DFT results

## CdZn2S2Se in I-4m2, (100) surface, 9.9 Å film
HSE06@PBE results
calculated VBM–CBM gap: 2.71 eV

## zinc-blende BP, (110) surface, thickness t = 6.4 Å
DFT (PBE) results
calculated VBM–CBM gap: 0.62 eV
lab value: bulk BP (zinc blende, F-43m): band gap = 2.0 eV

## CdGeBrCl5, two-dimensional (2D) nanosheet
DFT (PBE) results
calculated VBM–CBM gap: 2.43 eV

## ZrHfO4 in I-4m2, (100) surface, 4.0 Å film
revPBE results
calculated VBM–CBM gap: 4.46 eV